Simulation summary

[r2SCAN] Al5As2Sb3 [R-3m, no. 166], -2% uniaxial strain along [0001]: calculated Eg = 0.00 eV
[PBEsol] RhAgCu6 [Pmm2, no. 25]: calculated Eg = 0.00 eV
[HSE12s] magnesium orthosilicate [P-3m1, no. 164], -2.25% uniaxial strain along [1-100]: calculated Eg = 7.13 eV; vs experiment: unstrained Mg2SiO4 (forsterite, Pnma): band gap = 8.7 eV (300 K, normal-incidence specular reflectance)
[r2SCAN] RuCuF6 [P-31c, no. 163], on the lattice of RuAgF6 (remark: doubtful: the gap is so narrow that the bands may be crossed or inverted): calculated Eg = 0.05 eV
[DSH] CaP2O4 [I4/mmm]: calculated Eg = 2.35 eV
[PBEsol] Mo2Fe3Al [P4/mmm, no. 123]: calculated Eg = 0.00 eV
[LDA] GeCl2Br2 [C2/c, no. 15], at 6 GPa: calculated Eg = 2.84 eV
[r2SCAN] SnSi4 [Imm2, no. 44]: calculated Eg = 0.45 eV
[vdW-DF-C09] In2AlGaSe4 [P1], +0.8% biaxial strain in the (010) plane: calculated Eg = 0.39 eV
[HSE06+D3(BJ)] C18H10F2N2O4 [P-1]: calculated Eg = 0.00 eV
[vdW-DF3-opt1] Cd6SnSiNF [F-43m]: calculated Eg = 0.00 eV
[AM05] cubic perovskite thallium manganese fluoride, +2% uniaxial strain along [001]: calculated Eg = 1.81 eV
[HSE06@PBE] NaLaHf2O6 [P4/mmm, no. 123]: calculated Eg = 5.38 eV
[HSE06] Cd5BeS3Te3 [Cm]: calculated Eg = 1.66 eV
[PBEsol+DMFT] Ru2Ni3Al3Si2 [Amm2, no. 38]: calculated Eg = 0.00 eV
[r2SCAN+rVV10] RhCu3Ag2 [Amm2, no. 38]: calculated Eg = 0.00 eV
[PBEsol] LaMgHfAs3 [P21/m]: calculated Eg = 0.00 eV
[HSE06] CaLi4Sb2 [R-3m, no. 166]: calculated Eg = 1.21 eV
[SOGGA] SrCdF4 [I41/a], on the lattice of SrZnF4: calculated Eg = 4.25 eV
[HSE06] Sc2S2Te [Immm, no. 71]: calculated Eg = 1.63 eV
[PBEsol+D3] SrLiTeF [P4/nmm, no. 129]: calculated Eg = 2.57 eV
[MN15] LaAlS3 [R-3c, no. 167], +3% uniaxial strain along [1-100], other dimensions held (remark: doubtful: the cells may differ in a second way, such as a distortion that only some of them made, so their differences needn't come from the stated change): calculated Eg = 4.06 eV
[HSE06] YScAlIn3Te6 [C2, no. 5], C2 order with 47% unlike pairs: calculated Eg = 1.00 eV
[PBEsol] NbW4Mo2 [Cm, no. 8], +1.5% biaxial strain in the (001) plane: calculated Eg = 0.00 eV
[HSE06@PBE] La2AlLuO6 [Pm, no. 6]: calculated Eg = 5.00 eV
[HSE06] ZrFeH [Pmma, no. 51]: calculated Eg = 0.00 eV
[HSE06] SbIn3S4Te2 [Cm], +1.6% uniaxial strain along [001], other dimensions held: calculated Eg = 2.33 eV
[r2SCAN] Sc5PtAu4 [P4/mmm]: calculated Eg = 0.00 eV
[r2SCAN-L] HfZr2PdNi3Sb4 [Pm]: calculated Eg = 0.00 eV
[HSE06] Sc6WO12 [R-3], -1.2% biaxial strain in the (0001) plane: calculated Eg = 4.75 eV
[PBEsol+DMFT] Mn5Ga2C3 [R-3m, no. 166], on the lattice of Ti5Ga2C3: calculated Eg = 0.00 eV
[PBE0@PBE] BiAlB2O6 [C2], +2.25% shear strain between [100] and [010]: calculated Eg = 6.35 eV